Computed values

At the r2SCAN with HSE06's shift level, glassy Ta₂O₅-ZrO₂-HfO₂ (37.3 mol% HfO₂ and 24.2 mol% Ta₂O₅, balance ZrO₂) (remark: a learned potential made the glass) shows a computed optical band gap (Tauc) of 4.940 eV and a refractive index at 633 nm of 2.124.

At the r2SCAN+rVV10 level, glassy Al₂O₃-Ta₂O₅ (40 mol% Ta₂O₅, balance Al₂O₃) (remark: a learned potential made the glass; this method failed its lab check; its conductivities tend to be low) shows an Allen–Feldman thermal conductivity κAF at T = 600 K of 0.986 W/(m K).

At the r2SCAN+rVV10 level, glassy Se₉₅Sn₅ (remark: a learned potential made the glass; this method failed its lab check; its conductivities tend to be low) shows an Allen–Feldman thermal conductivity κAF at 300 K of 0.129 W/(m K) and a thermal diffusivity at 300 K of 0.102 mm²/s.

According to r2SCAN+rVV10, glassy Al₂O₃-SiO₂-Y₂O₃ (41.8 mol% Al₂O₃ and 7.5 mol% Y₂O₃, balance SiO₂) (remark: a learned potential made the glass) has a vibrational specific heat (harmonic, T = 500 K) of 0.904 J g⁻¹ K⁻¹ and a vibrational specific heat (harmonic, T = 600 K) of 0.955 J g⁻¹ K⁻¹.